Simulation summary

Compound	Space group	System	Functional	Conduction-band effective mass [m0]
GeSi7C8	P3m1, #156	-	GLLB-SC	0.37
rutile NiF2	P42/mnm, #136	-0.8% biaxial strain in the (001) plane	PBE	2.15